Calculated properties

Within r2SCAN molecular dynamics, one impact of a neutral 14.3 eV Xe atom on adsorbate-free Pt(111) (approach at 45° from perpendicular, extrapolated incoming path passing two first-layer Pt atoms at 1.61 and 0.84 Å, target temperature 0 K) (remark: not checked against measurements; one trajectory, not a mean) is found to have a final translational energy E_f of scattered Xe of 9.55 eV, an E_out/Ein for reflected Xe of 66.8 %, a Xe reflection angle (from the surface normal) of 61 deg and a θ_scat of reflected Xe (measured from the incident direction) of 74 deg.